{"compound": "Ca23InPaW7O48", "space_group": "P1, triclinic", "method": "r2SCANh", "volume [Å^3/atom]": 13.0}